Simulation summary

compound	case	method	remark	adsorption energy relative to that on the clean surface (positive = destabilized) [eV]
CH2CH2OH* on Mo(110) at an acac precoverage of 2.3 nm⁻²	1.75 nm² cell, acac: acetylacetonate	RPBE//rev-vdW-DF2	the same calculation in rev-vdW-DF2 missed its lab check on clean surfaces; the layer has a lower arrangement that the search missed; the clean surface was searched harder than the layer; the clean surface's cell may differ in width	0.69
Ir(cod)Cp adsorbed on Ir(211) precovered with 7.7 CO per nm²	1.82 nm² cell, cod: 1,5-cyclooctadiene	RPBE//rev-vdW-DF2	the same calculation in rev-vdW-DF2 missed its lab check on clean surfaces; it binds differently on the clean surface	2.01